Computed values

1. trigonal Pt2NiCuAl5 [P3m1, No. 156], uniaxial [0001] strain of +1.5%: GGA-PBEsol (remark: doubtful) energy relative to the unstrained cell 0.729 meV/atom
2. zinc-blende CdS [F-43m], +3% uniaxial strain along [001]: GGA-PBEsol energy relative to the unstrained cell 1.860 meV/atom, uniaxial stress, positive in tension 0.909 GPa
3. orthorhombic ordered Zr0.5Ti0.5O2 [Cmmm, No. 65], uniaxial [001] strain of +1.5%: PET-MAD-S 1.6+D3(BJ) (machine-learned potential) energy relative to the unstrained cell 2.745 meV/atom, uniaxial stress, positive in tension 5.168 GPa
4. monoclinic Pb2SeSO6 [Pm, No. 6], (010) plane strained biaxially by +2%, remaining dimensions unchanged: SevenNet-0 (machine-learned potential) energy relative to the unstrained cell 3.257 meV/atom, mean in-plane stress, positive in tension 1.477 GPa
5. perovskite-type rubidium niobate [Amm2, No. 38], -1.5% (001) biaxial strain: GGA-PBEsol energy relative to the unstrained cell 6.701 meV/atom, mean in-plane stress, positive in tension -5.147 GPa
6. Ti3Ni3Al2 [Pm], +2% uniaxial strain along [001], other dimensions held: PET-OMat-S (machine-learned potential) energy relative to the unstrained cell 3.761 meV/atom, uniaxial stress, positive in tension 4.233 GPa
7. tetragonal LiBiS2 [P4/mmm, No. 123], +0.75% (001) biaxial strain: CHGNet 0.3.0 (machine-learned potential) energy relative to the unstrained cell 0.725 meV/atom, mean in-plane stress, positive in tension 0.651 GPa
8. tetragonal Ba2ZrTiO6 [P4/mmm, No. 123], ε = +3% along [001], all other strain components zero: r²SCAN+rVV10 energy relative to the unstrained cell 11.47 meV/atom, uniaxial stress, positive in tension 8.471 GPa